Calculated properties

When neutral antisite Zr on the Hf sublattice (site 1 of 2) in Hf3ZrO8 (No. 121) (24-atom cell) is calculated with DFT-PBEsol, the computed widest gap in the density of states around EF is 4.299 eV and the computed occupied-unoccupied gap is 4.299 eV. We ran revPBE+D3(BJ) on the (010) surface of GaAl2PAs2 (Imm2) (18.0 Å film) and found that its computed lowest direct bandgap is 1.678 eV. When the (100) CdZnO2 surface (No. 31) (6.8 Å film) is calculated with SevenNet-l3i5 (machine-learned potential), the γ_surf is 0.68 J m⁻². When the (11-20) GaAl2P3 surface (No. 156) (7.7 Å film) is calculated with HSE06@PBE, the electron affinity χ is 4.07 eV.